Task: estimate the the study of a defect (r²SCAN, against HSE06's band edges) result for interstitial H in gallium aluminum nitride Ga3AlN4 (space group Pm, no. 6).
Answer: defect's formation energy in mid-gap, under the growth that favours it 2.01 eV

Q: What does r²SCAN+rVV10 give for ScGe2VSe6 (space group Fdd2, no. 43)?
A: The largest atomic moment is 1.69 μB, the magnetisation is 0.00 T, the size of the spin polarisation at Fermi level is 0.00 % and the lead of parallel spins over the best other order is -36 meV per magnetic atom.

Q: What does r²SCAN+U give for YBiMg6O9 (space group P21/m)?
A: The energy of formation is -2.83 eV per atom.

Q: What does r²SCAN+rVV10 give for CsAlTeS (space group Cc)?
A: The shear modulus is 6 GPa and the Young's modulus is 15 GPa.

Task: estimate the r²SCAN+rVV10 result for the cesium yttrium copper selenide Cs5Y6CuSe12 (space group P321, no. 150).
Answer: computed band gap 1.73 eV

Q: What does DD-RSH-CAM with spin-orbit coupling give for ZnGa2SiAs4 (space group I-42m, no. 121)?
A: The computed excess of the least direct gap over the band gap by DD-RSH-CAM is 0.05 eV.

Task: estimate the r2SCAN meta-GGA result for TaO(AsO4) (space group Pnma).
Answer: electron self-trapping energy 0.37 eV, depth of the self-trapped electron's level 0.96 eV and self-trapping energy of an electron on a metal or metalloid 0.37 eV

Q: What does r²SCANh give for GdHf16Ta(CN2)9N18 (space group P3m1, no. 156)?
A: The density is 8.14 g/cm³ and the energy above competing phases is 18 meV/atom.

Task: estimate the r²SCAN+rVV10 result for NbKrF7 (space group P21/c, no. 14).
Answer: density 3.58 g/cm³, energy above competing phases 20 meV/atom and cohesive energy 3.71 eV/atom

Task: estimate the r2SCAN meta-GGA result for CuGa2PN4 (space group Pmn21, no. 31).
Answer: volume 10.5 Å³ per atom

Q: What does r2SCAN meta-GGA give for TiSi11N16(30-1) surface (space group Pm, no. 6) (remark: may be polar)?
A: The surface energy is 2.28 J/m².

Task: estimate the r2SCAN meta-GGA result for the (010) face of Lu-Y-Co-Al compound LuY4Co4Al3 (space group Cmcm, no. 63).
Answer: surface energy 1.34 J/m²

Task: estimate the G0W0 from r²SCAN (with r²SCAN's spin-orbit coupling added) result for SbO(SO4)F (space group P21/c).
Answer: computed least direct gap by G0W0 with spin-orbit coupling 5.82 eV and computed excess of the least direct gap over the band gap by G0W0 with spin-orbit coupling 0.00 eV

Q: What does r2SCAN meta-GGA give for the (013) face of ruthenium silicide Ru2Si (space group Pnma, no. 62)?
A: The work function is 4.82 eV.

Task: estimate the r2SCAN meta-GGA result for the strontium aluminum oxide Sr2Al2O5 (space group Ima2, no. 46).
Answer: net moment 0.00 μB per atom

Task: estimate the r2SCAN meta-GGA result for the (151) surface of Fe5Co4Ge (space group Cmmm).
Answer: surface energy 2.40 J/m²